DFT results

NbO2I (space group P4mm); derived from perturbation theory for the dielectric response (r2SCAN); largest principal component of the Born dynamical charge on niobium 9.78 e; highest principal index of refraction 2.41